First-principles data

NbPtCuAl (F-43m, No. 216) by MS2 → density of states within about 0.2 eV of the Fermi energy 0.558 states/eV per atom, ⟨vF⟩ 4.148 10⁵ m/s
Ba2Y2LiAg3 (I4mm, No. 107) by r²SCAN → density of states within about 0.2 eV of the Fermi energy 0.882 states/eV per atom
Sc2NiBi (Amm2, No. 38) by LDA → density of states within about 0.2 eV of the Fermi energy 0.642 states/eV per atom, ⟨vF⟩ 2.741 10⁵ m/s
Ti3Ru2Ga (P4/mmm, No. 123) by HSE → density of states within about 0.2 eV of the Fermi energy 0.402 states/eV per atom
HfAu4 (I4/m), +1% uniaxial strain along [001] by HISS → density of states within about 0.2 eV of the Fermi energy 0.178 states/eV per atom, E(ε) − E(0) 0.227 meV/atom, tension-positive uniaxial stress 0.626 GPa
LaZr2Ni (P4/mmm, No. 123) by r2SCAN+rVV10 → density of states within about 0.2 eV of the Fermi energy 1.163 states/eV per atom, ⟨vF⟩ 2.689 10⁵ m/s
Mo2Nb2CN3 (Pmm2, No. 25) by SCAN → density of states within about 0.2 eV of the Fermi energy 0.261 states/eV per atom
Hf2PdSi2 (Immm, No. 71), at p = 3 GPa by r²SCAN → density of states within about 0.2 eV of the Fermi energy 0.483 states/eV per atom
TaPd2Al (P4/mmm, No. 123), (001) biaxial strain, ε∥ = +2%, ε⊥ = 0 by r²SCAN → density of states within about 0.2 eV of the Fermi energy 0.611 states/eV per atom, ⟨vF⟩ 5.452 10⁵ m/s, E(ε) − E(0) 15.05 meV/atom, ⟨σ∥⟩ (tension positive) 7.639 GPa
B2 CoZr (Pm-3m) by HSEsol (remark: not the ground state) → density of states within about 0.2 eV of the Fermi energy 0.366 states/eV per atom, electron spin polarization in an energy window around EF 44.59 %, largest local spin magnetic moment μ_spin 1.713 μ_B
CuRh2 (P-3m1) by rev-vdW-DF2 → density of states within about 0.2 eV of the Fermi energy 1.179 states/eV per atom, ⟨vF⟩ 3.833 10⁵ m/s
NaIr2 (Fd-3m, No. 227), constrained to the NaPt2 lattice by MS-PBEl → density of states within about 0.2 eV of the Fermi energy 1.816 states/eV per atom